Simulation summary

formula & space group & system & functional & remark & hole capture barrier from Marcus theory (initial charge state 0) [eV] \\
\hline
monoclinic HfO2 & P21/c & P on Hf's site, net spin 0 μB at charge +1 and 1 μB at charge 0, in a metastable form at charge +1 & HSE & one charge is never the lowest (negative U); the carrier changes its orbital on the way; one vibration describes it poorly; the host also self-traps holes; from an extrapolated curve; such barriers missed their lab check, and real ones can be far lower & 0.00 \\